Compound & Symmetry & Functional & Calculated band gap [eV] \\
\hline
NbZnI$_{4}$ & C2/m, #12 & rev-vdW-DF2 & 0.00 \\